Calculated properties

Compound & Symmetry & Case & Functional & Remark & Result \\
\hline
RhCl(CO)$_{2}$* dissociation into RhCl(CO)* and CO* on Si-precovered Rh(211) (3.7 Si/nm²) & - & 1.07 nm² of surface per periodic cell & harmonic transition-state theory on rev-vdW-DF2 & this method missed its lab check on clean surfaces' barriers; may be too fast, as any rise to the separated fragments isn't counted & log10 of the probability of reaction per surface impingement from the gas at 300 °C 0.0 \\
a shorted capacitor of polar (Pca21) Hf0.5Zr0.5O2 (111) between Rh(111) electrodes & - & 6 cation planes thick, ordered alloy, fcc Rh strained to fit the film, abrupt single-domain model, polarization counted from cubic fluorite, with 1/2 O removed and 1/2 F added for each outermost cation at its top interface, polarized away from the top interface, at the interface that the polarization points away from & r²SCAN+rVV10 & not checked against measurements & maximum protrusion of film oxygen beyond the film's outermost cations 0.77 Å \\
defective SrZrO$_{3}$ in the perovskite structure with 1 Sr vacancy and 2 Zr-site Ta per 8 f.u. & - & stress-free P1 cell, most stable ordering found, pseudocubic frame with a ≤ b ≤ c & LDA & the same calculation in PBEsol on the r2SCAN+rVV10 structure missed its lab check & electronic dielectric constant along a 4.73; high-frequency dielectric constant along b 4.71; optical dielectric constant along the c axis 4.79 \\
cyclo[CH(SiI)CHCHCHCH] adsorbed on Si/Ti-terminated C54-TiSi2(131) (axes a < b < c) & - & - & rev-vdW-DF2 & - & shortest interfacial I–Ti bond, adsorbate I to surface Ti 2.83 Å; nearest-neighbour distance from adsorbate Si to surface Si 2.42 Å; shortest interfacial Si–Ti bond, adsorbate Si to surface Ti 2.50 Å; shortest interfacial C–Ti bond, adsorbate C to surface Ti 2.28 Å; shortest interfacial C–Si bond, adsorbate C to surface Si 1.99 Å; d_I–Si of the adsorbed species 2.76 Å \\
elementary step AlCl₃* → AlCl₂* + Cl* on Al₃Sc(111) (Al/Sc termination, Sc precoverage 10.3 nm⁻²) & - & in-plane cell area 1.16 nm² & harmonic transition-state theory on r²SCAN+rVV10//rev-vdW-DF2 & the same calculation in rev-vdW-DF2 missed its lab check on clean surfaces' barriers; the surface itself rearranges; may include the slab's own magnetism; the program warned about an electronic state; may be too fast, as any rise to the separated fragments isn't counted & log10 of the probability of reaction per surface impingement from the gas at 300 °C 0.0 \\
4H-silicon carbide & - & complex of a Si-on-C antisite defect and a substitutional Ti impurity at the Si site, 4H polytype, charge +1, spin 1/2, on the quasi-cubic site of C and the quasi-cubic site of Si, about C3v symmetry, nucleus: Si with 3 Si at 2.19 to 2.20 Å and 1 Ti at 2.49 Å, part of the defect and with the most spin & r²SCAN on HSE06 geometries & - & N↑ − N↓ in the atom's Voronoi cell 0.346 electrons \\
reaction Ir(MeCp)(cod)* → Ir(cyclo[C(CH2)CHCHCHCH])(cod)* + H* on Ir(211) precovered with 1.1 (MeCp) per nm² & - & 1.82 nm² cell, cod: 1,5-cyclooctadiene & r²SCAN+rVV10//rev-vdW-DF2 & the same calculation in rev-vdW-DF2 missed its lab check on clean surfaces' barriers & TS energy vs. gas-phase reactant -4.12 eV \\
O interstitial defect in the vicinity of the orthorhombic Hf$_{0.5}$Zr$_{0.5}$O$_{2}$(100)/a-SiO$_{2}$ interface & - & interface 1, 1.2 Å into a-SiO$_{2}$, charge +2: bonded to 1 O + 1 Si, charge -2: bonded to 1 Hf + 1 Si & TASK & one site in one model; a metastable level in HSE06; not converged with the cell's size; the same calculation in HSE06 missed its lab check & defect charge transition energy (-1/-2) above the valence band edge of orthorhombic Hf$_{0.5}$Zr$_{0.5}$O$_{2}$ 1.75 eV \\
O vacancy close to the interface between SiO$_{2}$ and 4H-SiC(1$\bar{1}$00) & - & within a-SiO$_{2}$, 0.4 Å beyond interface 1, first shell of 2 Si & HSE06 & one site in one model; a metastable level; this method missed its lab check; includes rebonding & vertical transition level for charge +1 to 0 above the VBM of 4H-SiC 1.32 eV; reorganization energy in the final charge state, q = +1 → 0 1.21 eV; ΔQ (+1/0) 2.5 amu^½ Å \\
a-InGaZnO (In:Ga:Zn = 1:2:1) & - & O atom (bonded to 1 In, 1 Ga and 2 Zn; to 1 In, 1 Ga and 1 Zn without the defect; 3.98 Å from the defect) at interstitial H (charge +1; as a hydroxyl; nearest metals Ga at 2.5 Å, Ga at 2.5 Å, Zn at 2.9 Å, In at 3.0 Å and In at 3.9 Å) & HSE06 on r²SCAN geometries & such values missed their lab check; a learned potential made the glass & ¹⁷O NMR quadrupolar coupling parameter C_Q -2.22 MHz \\
thermal ALD of Pt on Pt(111) from Pt(acac)2, then H2O2 & - & doses: 10 Pa for 2 s then 100 Pa for 10 s, with 5 s purges, acac: acetylacetonate & a mean-field microkinetic model on r²SCAN+rVV10//rev-vdW-DF2 (worse than guessing on published processes) & this model missed its lab check; the model has no sink for the precursor's carbon, so any that stays limits growth; saturation is unsure, as dense layers rebuild the surface & lower limit of the ALD temperature window (scanned from 50 to 400 °C) 150 °C \\
gaseous TaCl3 & - & name: tantalum trichloride & binary-encounter-Bethe (BEB) theory on G0W0 levels//ωB97X-D3(BJ) & not checked against measurements; a ground state's spin is unsure; spin-contaminated & peak total electron-impact ionisation cross-section 15.2 Å²; incident electron energy at maximum ionization cross section 66 eV \\
amorphous Ga-Zn oxide (Ga:Zn = 1:1) & - & O atom (bonded to 2 Ga and 1 Zn; 3.26 Å from the defect) at an O vacancy holding two H (charge +2; as one H on metal and a hydroxyl; the missing O was bonded to 2 Ga and 1 Zn; nearest metals Ga at 1.8 Å, Zn at 2.2 Å, Ga at 2.9 Å, Zn at 3.1 Å and Ga at 3.2 Å) & r²SCAN & such values missed their lab check; a learned potential made the glass & ¹⁷O NMR quadrupolar coupling parameter C_Q 4.92 MHz; η$_{Q}$ 0.44 \\
sinoite (disilicon dinitride oxide) & - & substitutional Co impurity at the Si site, charge -1, spin 2, about C1 symmetry, nucleus: Co with 1 O at 1.79 Å and 3 N at 1.88 Å, part of the defect and with the most spin & PBEsol on HSE06 geometries & not checked against measurements & cobalt-59 electric quadrupole coupling constant eQV_zz/h 144 MHz \\
Ru(CO)$_{4}$ adsorbate on the Al termination of RuAl(100) with an existing CH$_{3}$CH(CH$_{2}$)CH$_{3}$ adlayer (1.9 CH$_{3}$CH(CH$_{2}$)CH$_{3}$ nm⁻²) & - & 1.07 nm² of surface per periodic cell & rev-vdW-DF2 & this method missed its lab check on clean surfaces; an adsorbed state may be short-lived; it may split as it lands & E$_{ads}$ (negative if bound) -2.98 eV; ΔE$_{ads}$ relative to the clean surface (positive = weaker adsorption) 0.10 eV \\
otherwise bare InAs(110) & - & reaction PH3(g) + Cl* → PH2* + HCl(g) (exchange with a surface group; the molecule's H atom bonds to the surface group's Cl atom, and the rest of the molecule stays on the surface) at a surface In atom, H adsorbed on a neighbouring As atom, 1.57 nm² slab cell & ωB97M-V//r²SCAN+rVV10 & not checked against measurements; no saddle was found; the barrier may be largely the molecule's release from another site & activation energy from the adsorbed state 1.99 eV \\
NH$_{2}$/NH-terminated β-Si$_{3}$N$_{4}$(0001) (6.0 NH$_{2}$/nm², 6.0 NH/nm²) & - & etch step (*N)2(*NH)SiCl + HCl(g) + H2O(g) → (*N)(*NH)SiCl2 + *NH + H2O(g) (HCl breaking the Si-N back bond (to *N), with H2O as the proton's relay), computational cell spanning 1.50 nm² in the surface plane & HSE06-D3(BJ)//r²SCAN+rVV10 & not checked against measurements & relative energy of the separated products (separated reactants = 0) 1.92 eV; reaction energy from separated reactants to separated products at the most favorable site found 0.78 eV; reaction energy before product desorption (relative to isolated reactants) 1.45 eV \\
Ru (ruthenium) & #194 & Mo_Ru-N_i pair, supercell of 96 sites, pair distance 4.28 Å, 1 shared host neighbour, N with 6 neighbouring Ru & RPBE on rescaled r²SCAN geometries & not checked against measurements; may not be converged with the k-mesh & binding energy of the complex (positive if association is favoured) 0.002 eV \\
the aqueous oxidation of the Si-Si bond of SiH(OSiH3)2-SiH3 (a cluster model of silicon's native oxide) by H2O2 with NH3 & - & 3 further explicit waters, etchant at 1 mol/L, its parts already together, multistep oxidation & ωB97M-V/SMD//B3LYP-D4 & this method missed its lab check & free energy of the pre-reaction complex with respect to the isolated reactants at 25 °C 35.5 kJ mol⁻¹; Gibbs free energy of the intermediate (adduct) relative to the separated reactants at 25 °C 21.2 kJ mol⁻¹; Gibbs free energy change from the separate reactants to transition state 2 (Si–O bond formation, Si–Si and O–O bond rupture, H transfer) at 25 °C 53.3 kJ mol⁻¹; Gibbs free energy of the product complex relative to the separated reactants at 25 °C -522.7 kJ mol⁻¹ \\
fluorinated rutile SnO2(110), with 9.3 F per nm² & - & reaction Sn* + 4 F* + 4 H2(g) → Sn vacancy + SnH4(g) + 4 HF(g) at a top Sn atom (originally bonded to 5 O and 1 F), 1.29 nm² cell & rev-vdW-DF2//r²SCAN+rVV10 & r2SCAN+rVV10 missed its lab check on which materials etch; sensitive to the slab's thickness; the last uptake includes an O atom's return to its site & energy of the overall reaction per atom removed 6.08 eV \\
amorphous oxide of In and Ga in the atomic ratio 1:1 & - & O atom (neighbours Ga at 1.91 Å (which has 5 O), In at 2.04 Å (5 O), In at 2.13 Å (6 O)), quenched sample no. 6, free of defects, convolved with a 1 eV broadening function, energies calibrated on the observed peak of ZnO & r²SCAN with a full core hole & not checked against measurements; a learned potential made the glass & cross section at the 1st of 3 maxima in the O K-edge NEXAFS spectrum 0.78 Mb; σ$_{abs}$ at O K-edge peak 2 of 3 1.01 Mb; O K-edge absorption cross section at the 3rd of 3 peaks 0.35 Mb \\
diffusion of the pair of substitutional Cl and a vacancy on Si sites along the coincidence interface of Si-terminated NiSi2(111) with Ti-terminated TiN(111) & - & coincidence-site match of 7:12 surface cells, θ = 10.9°, TiN strain -2.8%, -2.8% & GGA-PBEsol & the same calculation in r2SCAN missed its lab check; an idealized interface & E$_{segr}$ vs the same defect in bulk NiSi$_{2}$ (<0 = bound) -0.89 eV \\
amorphous form of InGaZnO$_{4}$ & - & O atom (bonded to 2 In and 2 Zn; to 2 In and 1 Zn without the defect; 3.96 Å from the defect) at an O vacancy (charge +2; the missing O was bonded to 1 In, 1 Ga and 2 Zn; nearest metals Zn at 2.2 Å, Zn at 2.4 Å, Ga at 2.5 Å, In at 2.6 Å and Ga at 3.5 Å) & r²SCAN & not checked against measurements; a learned potential made the glass; without the cell's charged background, about 0.2 eV higher per unit of positive charge; with the core hole its sign may differ & ΔE$_{B}$(O 1s, initial state) with respect to the pristine-film O average 0.71 eV; defect-induced initial-state shift in the O 1s binding energy of the same atom 0.35 eV \\
Sr$_{5}$Ti$_{4}$O$_{13}$ in the Ruddlesden-Popper structure with lanthanum on strontium sites and aluminum on titanium sites (1 La and 1 Al in 2 formula units) & - & lowest-energy configuration located, stress-free cell, space-group symmetry C2, ideal RP axes chosen with a ≤ b & PBEsol on r²SCAN+rVV10 geometries & this method missed its lab check & electronic dielectric constant along a 5.64; high-frequency dielectric constant along b 5.59; optical dielectric constant along the c axis 5.42 \\
a-InGaZnO (In:Ga:Zn = 3:1:1) & - & O atom (bonded to 2 In, 1 Ga and 1 Zn; 3.07 Å from the defect) at an O vacancy (charge +2; the missing O was bonded to 3 In and 1 Zn; nearest metals In at 2.5 Å, In at 2.6 Å, Zn at 2.7 Å, In at 2.9 Å and In at 3.4 Å) & HSE06 on r²SCAN geometries & such values missed their lab check; a learned potential made the glass & ¹⁷O NMR quadrupolar coupling parameter C_Q 2.32 MHz \\
monoclinic hafnia & - & complex of a substitutional Nb impurity at the Hf site and a substitutional Sc impurity at the Hf site, charge -1, spin 1/2, about C1 symmetry, nucleus: Hf with 7 O at 2.05 to 2.26 Å, 3.29 Å from the atom with the most spin & HSE06 & hardly checked against measurements for such a metal; the isotropic part lacks core polarization & ¹⁷⁷Hf principal hyperfine coupling constant (smallest in magnitude) 7.52 MHz; principal component of A(¹⁷⁷Hf) with the second-largest magnitude 7.87 MHz; principal component of A(¹⁷⁷Hf) with the largest absolute value 8.59 MHz \\
bare α-Al$_{2}$O$_{3}$(1$\bar{1}$02) slab & - & etch step Cl2(g) → Cl (on 1 Al) + Cl (on 1 O) (Cl2 breaking its Cl-Cl bond), computational cell spanning 1.22 nm² in the surface plane & r²SCAN+rVV10 & charges from the smooth valence density & Σq_Bader (gas-derived atoms, TS) -0.40 e; total Bader charge Q of the gas-derived atoms in the adsorbed-product structure -0.61 e \\
dissociation Si$_{2}$H$_{6}$* → SiH$_{3}$SiH$_{2}$* + H* on the mixed Ru/Si-terminated RuSi(110) surface (CsCl structure) precovered with 6.2 CO per nm² & - & 0.97 nm² of surface per periodic cell & RPBE//rev-vdW-DF2 & an adsorbate has partly split; an adsorbed state may be short-lived; it may split as it lands; the saddle has no imaginary mode on a rigid slab; the reactant is unbound in this method, so this means little; the top lies below the separated reactants or products & E$_{TS}$ − E$_{IS}$, with the adsorbed reactant as initial state -0.32 eV \\
H-capped Si(111) (one H per first-layer Si) functionalized with 7.8 I per nm² by displacement of H & - & recoil ejection of I from the surface, topmost I, bonded to 1 surface Si atom, initial velocity along the outward normal, 1.15 nm² supercell, T = 0 K & PBEsol on r²SCAN geometries & the same calculation in r2SCAN missed its lab check on differences between elements' cohesive energies & rigid dissociation energy for loss of neutral I (no atoms relaxed) 2.78 eV \\
O adsorbed on clean Ag(111), coverage 4.6 nm⁻² & - & removal of one surface atom as Ag(g), simulation cell with a 0.86 nm² cross-section parallel to the surface & r²SCAN+rVV10 & not checked against measurements; a rebuilt layer, which a real surface needn't reach; an upper bound & ΔE$_{rem}$ (minimum over sites found, any ligands supplied by the surface) 3.39 eV \\
TaB$_{2}$ (tantalum diboride) & #191 & interstitial Ge diffusion & r²SCAN & - & magnetic moment of Ge at the transition state 0 μB; V$_{rel}$ (saddle point) 29.6 Å^3; nearest germanium-boron distance at the transition state 2.11 Å; nearest germanium-tantalum distance at the transition state 2.55 Å \\
Ge(111):H (1 ML H on the top Ge atoms) after adsorption of 1.6 O per nm² & - & removal of one surface atom as GeO(g), simulation cell with a 1.25 nm² cross-section parallel to the surface & r²SCAN+rVV10 & not checked against measurements; an upper bound & ΔE$_{rem}$ (minimum over sites found, any ligands supplied by the surface) 4.27 eV \\